crystal	symmetry	system	functional	remark	surface energy [J/m²]	experiment
LaTiO3(100) surface	C2/m, #12	film thickness 13.1 Å	OFR2	doubtful: it includes the strain energy of another functional's geometry	0.6	-
TiNi2Cu	P4/mmm	(110) surface, 4.3 Å film	DFT (PBEsol)	-	1.9	-
Y6C2PS3(010) surface	C2/m, #12	film thickness 11.3 Å	vdW-DF2	doubtful: it includes the strain energy of another functional's geometry	1.8	-
MgYAl(10-10) surface	P63/mmc, #194	film thickness 13.1 Å	DFT (PBEsol)	-	1.5	-
Ti8Ta	I4/mmm	(110) surface, 12.2 Å film	HSEsol	doubtful: it includes the strain energy of another functional's geometry	1.9	-
Co4Pt5Ni(110) surface	P4/mmm, #123	film thickness 3.8 Å	HSE06 hybrid DFT	doubtful: it includes the strain energy of another functional's geometry	1.9	-
AuGaS2(010) surface	Cc, #9	film thickness 16.8 Å	PET-MAD-S 1.6+D3(BJ) (machine-learned potential)	-	0.5	-
Cu2Zn3(010) surface	Fdd2, #43	film thickness 9.2 Å	HSE06 hybrid DFT	doubtful: it includes the strain energy of another functional's geometry	1.3	-
SrMgAu(010) surface	Pnma, #62	film thickness 4.5 Å	PET-OMat-S (machine-learned potential)	-	0.5	-
BaPdIn(110) surface	P213, #198	film thickness 10.1 Å	DFT-LDA	doubtful: it includes the strain energy of another functional's geometry	0.7	-
Hf8Sn(100) surface	I4/mmm, #139	film thickness 14.2 Å	OFR2	doubtful: it includes the strain energy of another functional's geometry	2.1	-
Mo2CSi	P-6m2	(11-20) surface, 5.9 Å film	r2SCAN meta-GGA	-	2.4	-
SrRhNiGa2(100) surface	I-4m2, #119	film thickness 8.2 Å	HSE06 hybrid DFT	doubtful: it includes the strain energy of another functional's geometry	1.2	-
TaNbPd(100) surface	P4/nmm, #129	film thickness 6.5 Å	DFT (PBEsol)	-	2.8	-
Zr3Ta2C5	C2/m	(100) surface, 4.7 Å film	r2SCAN meta-GGA	-	4.3	-
VMn2Al5(100) surface	I4/mmm, #139	film thickness 3.8 Å	DFT (PBEsol)	doubtful	2.0	-
ZrTe2(001) surface	C2/m, #12	film thickness 14.5 Å	HSE06 hybrid DFT	doubtful: it includes the strain energy of another functional's geometry	1.0	-
Hf2NiC(001) surface	Cmcm, #63	film thickness 5.1 Å	BLYP	doubtful: it includes the strain energy of another functional's geometry	2.2	-
CuSn2(001) surface	Pnma, #62	film thickness 5.9 Å	DFT-LDA	-	0.5	-
V8Ru	I4/mmm	(101) surface, 5.6 Å film	r²SCAN+SOC	doubtful: it includes the strain energy of another functional's geometry	3.1	-
Nb11Mo	Cmmm	(010) surface, 6.9 Å film	HSE03	doubtful: it includes the strain energy of another functional's geometry	2.3	-
WRhNi6(100) surface	I4/mmm, #139	film thickness 5.5 Å	SevenNet-l3i5 (machine-learned potential)	-	2.4	-
Cu2CdSiS3Se(010) surface	Cm, #8	film thickness 3.9 Å	DFT (PBEsol)	-	0.5	-
FeCo3(11-20) surface	R-3m, #166	film thickness 4.9 Å	MEAM (force field)	-	2.2	-
HgGeSe(110) surface	Pmn21, #31	film thickness 16.6 Å	DFT-LDA	doubtful: it includes the strain energy of another functional's geometry	0.3	-
Rh2AgGa2(100) surface	P4/mbm, #127	film thickness 7.1 Å	PET-MAD-S 1.6 (machine-learned potential)	-	1.9	-
CaMgF4(010) surface	C2/c, #15	film thickness 10.8 Å	DFT-LDA	doubtful: it includes the strain energy of another functional's geometry	0.8	-
Hf4CuGa(101) surface	P4/mcc, #124	film thickness 4.0 Å	r2SCAN meta-GGA	-	1.9	-
fcc Ni(001) surface	-	film thickness 12.1 Å	EAM (force field)	-	1.8	Ni (Fm-3m): mean surface energy = 1.94 J/m² (at melting point, in vacuum, zero creep)
Ti5RhCo4(101) surface	P4/mmm, #123	film thickness 11.5 Å	r2SCAN meta-GGA	doubtful: it includes the strain energy of another functional's geometry	2.7	-
tetragonal CsTcO4(001) surface	-	film thickness 10.4 Å	r2SCAN meta-GGA	-	0.1	-
CoNbGe2	P4/nmm	(100) surface, 12.9 Å film	BEEF-vdW	doubtful: it includes the strain energy of another functional's geometry	1.8	-